Calculated properties

DFT-r2SCAN predicts that Mo2Co3Ir3 (space group P-6m2) has an unscreened Drude plasma frequency ħω_p of 3.57 eV, an unscreened plasma energy (minimum over polarisation directions) of 3.42 eV, a solar energy absorption of an opaque layer of 35 %, a VLT (10 nm film) of 7 %, a width of the photon-energy range with hyperbolic dispersion of 0.00 eV and an interband ε<sub>2</sub> averaged over 800–2500 nm of 53.
DFT-r2SCAN gives Pt<sub>5</sub>InP (platinum indium phosphide) (space group P4/mmm) an unscreened Drude plasma frequency ħω_p of 3.48 eV, an unscreened plasma energy (minimum over polarisation directions) of 3.24 eV, a lowest plasmon energy of 17.41 eV, a solar energy absorption of an opaque layer of 41 %, a VLT (10 nm film) of 16 % and a width of the photon-energy range with hyperbolic dispersion of 0.00 eV.
DFT-r2SCAN predicts that SrMgPt<sub>2</sub>Al intermetallic (space group I-4m2) has an unscreened Drude plasma frequency ħω_p of 5.31 eV, an unscreened plasma energy (minimum over polarisation directions) of 5.18 eV, a lowest plasmon energy of 12.23 eV, a localised surface plasmon Q factor (−ε<sub>1</sub>/ε<sub>2</sub>) for 633 nm light of 0.51, a solar energy absorption of an opaque layer of 36 % and a VLT (10 nm film) of 37 %.
DFT-r2SCAN gives Y<sub>4</sub>S<sub>3</sub> (yttrium sulfide) (space group C2/m) an unscreened Drude plasma frequency ħω_p of 2.94 eV, an unscreened plasma energy (minimum over polarisation directions) of 2.52 eV, a lowest plasmon energy of 13.27 eV, a localised surface plasmon Q factor (−ε<sub>1</sub>/ε<sub>2</sub>) for 633 nm light of 0.58, a solar energy absorption of an opaque layer of 41 % and a VLT (10 nm film) of 39 %.